Simulation summary

| Formula | Symmetry | Functional | Modulus of elasticity in shear [GPa] | Young's modulus of elasticity [GPa] | Transverse contraction ratio | D_calc [g/cc] | Modulus of hydrostatic compression [GPa] | Ranganathan–Ostoja-Starzewski anisotropy index |
|---|---|---|---|---|---|---|---|---|
| Mg6IrCu5 | Cmmm | r2SCAN | 34.6 | 91.6 | 0.32 | 6.01 | 86.7 | 5.7 |
| SrFrAs | P4/nmm | r2SCAN+rVV10 | 8.9 | 23.2 | 0.31 | 5.17 | 20.2 | 1.8 |
| Ba5SiSb2 | Pnma | r2SCAN+rVV10 | 16.5 | 41.1 | 0.24 | 4.91 | 25.9 | 0.42 |
| Fe2Ba2Ge2N | C2/m | r2SCAN | 30.4 | 75.4 | 0.24 | 5.78 | 47.3 | 0.85 |